DFT results

SF6 adsorbed on a free monolayer of MoS2, with one top S in 16 missing, coverage 0.72 per nm², intact by RPBE-D3//r2SCAN+rVV10 (remark: not checked against measurements) => adsorption energy, negative when adsorption is favourable -0.26 eV
O vacancy with 2 La in place of 2 Hf beside it near the interface of monoclinic HfO2(001) on amorphous SiO2, 0.7 Å into the monoclinic HfO2 from interface 1 by TASK (remark: one site in one model; the same calculation in HSE06 missed its lab check) => E<sub>t</sub> − E<sub>V</sub> (0/-1, m-HfO<sub>2</sub>) 4.85 eV, E<sub>t</sub> − E<sub>V</sub> (-1/-2, m-HfO<sub>2</sub>) 5.37 eV, E<sub>t</sub> − E<sub>V</sub> (-2/-3, m-HfO<sub>2</sub>) 5.43 eV